Calculated properties

Within r2SCAN meta-GGA, Sc₅Sb₂As in Pnma is found to have a mean Bader basin volume V_Bader of Sc of 13.8 Å^3, a mean Bader basin volume V_Bader of Sb of 37.4 Å^3 and a mean Bader basin volume V_Bader of As of 32.3 Å^3.
Within r2SCAN meta-GGA, CoFe₃Ac₂Si₄ in P4̄m2 is found to have a mean Bader basin volume V_Bader of Ac of 23.7 Å^3, a mean Bader basin volume V_Bader of Fe of 14.1 Å^3, a mean Bader basin volume V_Bader of Co of 14.7 Å^3 and a mean Bader basin volume V_Bader of Si of 19.2 Å^3.
Within r2SCAN meta-GGA, CuRh₅W₄ in Pmmm is found to have a mean Bader basin volume V_Bader of W of 13.8 Å^3, a mean Bader basin volume V_Bader of Rh of 15.2 Å^3 and a mean Bader basin volume V_Bader of Cu of 11.3 Å^3.
Within r2SCAN meta-GGA, Na2ZnS2 in P21/c is found to have a mean Bader basin volume V_Bader of Na of 9.9 Å^3, a mean Bader basin volume V_Bader of Zn of 13.4 Å^3 and a mean Bader basin volume V_Bader of S of 36.1 Å^3.
Tc₂Ce₂Si₂C in C2/m was studied in r2SCAN meta-GGA, where its mean Bader basin volume V_Bader of Ce equals 20.4 Å^3, its mean Bader basin volume V_Bader of Tc equals 18.6 Å^3, its mean Bader basin volume V_Bader of Si equals 19.1 Å^3 and its mean Bader basin volume V_Bader of C equals 12.6 Å^3.
Ga₃PdEu in Cmcm was studied in r2SCAN meta-GGA, where its mean Bader basin volume V_Bader of Eu equals 19.8 Å^3, its mean Bader basin volume V_Bader of Pd equals 22.1 Å^3 and its mean Bader basin volume V_Bader of Ga equals 18.4 Å^3.
AlCo₄Hf in F4̄3m was studied in r2SCAN meta-GGA, where its mean Bader basin volume V_Bader of Hf equals 13.1 Å^3, its mean Bader basin volume V_Bader of Co equals 13.4 Å^3 and its mean Bader basin volume V_Bader of Al equals 10.0 Å^3.
Within r2SCAN meta-GGA, MgMn6P4 in P-6m2 is found to have a mean Bader basin volume V_Bader of Mg of 5.5 Å^3, a mean Bader basin volume V_Bader of Mn of 10.8 Å^3 and a mean Bader basin volume V_Bader of P of 17.8 Å^3.
Within r2SCAN meta-GGA, ordered Ba₀.₂₅Sr₀.₇₅ in R3̄m is found to have a mean Bader basin volume V_Bader of Ba of 54.2 Å^3 and a mean Bader basin volume V_Bader of Sr of 58.9 Å^3.
BaNa₆Br₈ in Fm3̄m was studied in r2SCAN+rVV10, where its mean Bader basin volume V_Bader of Na equals 9.8 Å^3, its mean Bader basin volume V_Bader of Ba equals 26.3 Å^3 and its mean Bader basin volume V_Bader of Br equals 43.1 Å^3.
C2H8N2 in P21/c was studied in r2SCAN+rVV10, where its mean Bader basin volume V_Bader of C equals 7.3 Å^3, its mean Bader basin volume V_Bader of H equals 4.8 Å^3 and its mean Bader basin volume V_Bader of N equals 14.6 Å^3.
Within r2SCAN meta-GGA, NiHf₃ in Pm3̄n is found to have a mean Bader basin volume V_Bader of Hf of 18.0 Å^3 and a mean Bader basin volume V_Bader of Ni of 21.1 Å^3.
Within r2SCAN meta-GGA, skutterudite Os₄LaP₁₂ is found to have a mean Bader basin volume V_Bader of La of 18.9 Å^3, a mean Bader basin volume V_Bader of Os of 16.5 Å^3 and a mean Bader basin volume V_Bader of P of 15.2 Å^3.
Within r2SCAN meta-GGA, Ga₃Co₅ in Cmmm is found to have a mean Bader basin volume V_Bader of Co of 11.6 Å^3 and a mean Bader basin volume V_Bader of Ga of 11.5 Å^3.
Within r2SCAN+rVV10, Ba₂NCl in R3̄m is found to have a mean Bader basin volume V_Bader of Ba of 27.4 Å^3, a mean Bader basin volume V_Bader of N of 21.3 Å^3 and a mean Bader basin volume V_Bader of Cl of 33.0 Å^3.
Within r2SCAN+U, MoCaKF₆ in P3̄1c is found to have a mean Bader basin volume V_Bader of K of 20.6 Å^3, a mean Bader basin volume V_Bader of Ca of 12.2 Å^3, a mean Bader basin volume V_Bader of Mo of 13.3 Å^3 and a mean Bader basin volume V_Bader of F of 17.9 Å^3.
Within r2SCAN+rVV10, Ga₄AgS₇ in Pmn2₁ is found to have a mean Bader basin volume V_Bader of Ag of 26.4 Å^3, a mean Bader basin volume V_Bader of Ga of 12.5 Å^3 and a mean Bader basin volume V_Bader of S of 28.5 Å^3.
TaBa₂S₄ in I4/mmm was studied in r2SCAN+rVV10, where its mean Bader basin volume V_Bader of Ba equals 26.5 Å^3, its mean Bader basin volume V_Bader of Ta equals 12.3 Å^3 and its mean Bader basin volume V_Bader of S equals 28.6 Å^3.
Within r2SCAN meta-GGA, GaRhTi₂ in F4̄3m is found to have a mean Bader basin volume V_Bader of Ti of 11.2 Å^3, a mean Bader basin volume V_Bader of Rh of 21.6 Å^3 and a mean Bader basin volume V_Bader of Ga of 15.9 Å^3.
Within r2SCAN meta-GGA, CrFe5 in C2/m is found to have a mean Bader basin volume V_Bader of Cr of 11.2 Å^3 and a mean Bader basin volume V_Bader of Fe of 12.0 Å^3.
Within r2SCAN+rVV10, BiPtCa₂ in P4/mmm is found to have a mean Bader basin volume V_Bader of Ca of 13.9 Å^3, a mean Bader basin volume V_Bader of Pt of 32.0 Å^3 and a mean Bader basin volume V_Bader of Bi of 40.1 Å^3.
Ta₄Rb₆S₂₅ in C2/c was studied in r2SCAN+rVV10, where its mean Bader basin volume V_Bader of Rb equals 28.3 Å^3, its mean Bader basin volume V_Bader of Ta equals 12.2 Å^3 and its mean Bader basin volume V_Bader of S equals 28.3 Å^3.
Within r2SCAN meta-GGA, Mn₂LaSi₂ in I4/mmm is found to have a mean Bader basin volume V_Bader of La of 21.3 Å^3, a mean Bader basin volume V_Bader of Mn of 14.2 Å^3 and a mean Bader basin volume V_Bader of Si of 21.4 Å^3.
Sn₇Ag₂Ca₆ in C2/m was studied in r2SCAN meta-GGA, where its mean Bader basin volume V_Bader of Ca equals 15.9 Å^3, its mean Bader basin volume V_Bader of Ag equals 24.1 Å^3 and its mean Bader basin volume V_Bader of Sn equals 39.5 Å^3.
LaCoRhAs2 in P4/nmm was studied in r2SCAN meta-GGA, where its mean Bader basin volume V_Bader of La equals 20.7 Å^3, its mean Bader basin volume V_Bader of Co equals 13.7 Å^3, its mean Bader basin volume V_Bader of Rh equals 18.2 Å^3 and its mean Bader basin volume V_Bader of As equals 18.6 Å^3.
Within r2SCAN meta-GGA, RhNi₃Mg₄ in R3̄m is found to have a mean Bader basin volume V_Bader of Mg of 5.3 Å^3, a mean Bader basin volume V_Bader of Ni of 21.2 Å^3 and a mean Bader basin volume V_Bader of Rh of 26.5 Å^3.
GaNa₃S₃ in P2₁/c was studied in r2SCAN meta-GGA, where its mean Bader basin volume V_Bader of Na equals 9.9 Å^3, its mean Bader basin volume V_Bader of Ga equals 12.1 Å^3 and its mean Bader basin volume V_Bader of S equals 38.2 Å^3.
Within r2SCAN meta-GGA, Pd8InTe2 in C2/m is found to have a mean Bader basin volume V_Bader of Pd of 16.6 Å^3, a mean Bader basin volume V_Bader of In of 14.9 Å^3 and a mean Bader basin volume V_Bader of Te of 20.4 Å^3.
Sr₃TeS₂ in Immm was studied in r2SCAN+rVV10, where its mean Bader basin volume V_Bader of Sr equals 19.6 Å^3, its mean Bader basin volume V_Bader of Te equals 48.5 Å^3 and its mean Bader basin volume V_Bader of S equals 37.8 Å^3.
MgCoZn2 in I4/mmm was studied in r2SCAN meta-GGA, where its mean Bader basin volume V_Bader of Mg equals 5.3 Å^3, its mean Bader basin volume V_Bader of Co equals 17.2 Å^3 and its mean Bader basin volume V_Bader of Zn equals 16.3 Å^3.
Within r2SCAN meta-GGA, CuRh₅Sc₆ in Immm is found to have a mean Bader basin volume V_Bader of Sc of 10.3 Å^3, a mean Bader basin volume V_Bader of Rh of 23.7 Å^3 and a mean Bader basin volume V_Bader of Cu of 19.0 Å^3.
Al₅IrCr in P4/mmm was studied in r2SCAN meta-GGA, where its mean Bader basin volume V_Bader of Cr equals 14.4 Å^3, its mean Bader basin volume V_Bader of Ir equals 38.2 Å^3 and its mean Bader basin volume V_Bader of Al equals 11.8 Å^3.